Computed values

Si2CN4 (space group Aea2), Er on C's site; DD-RSH-CAM (remark: this charge state isn't settled); nearest-neighbour Er–N distance, charge state -4: 2.06 Å; displacement of Er from the lattice site in charge state -4: 1.83 Å; nearest-neighbour Er–N distance, charge state -5: 2.07 Å; displacement of Er from the lattice site in charge state -5: 1.83 Å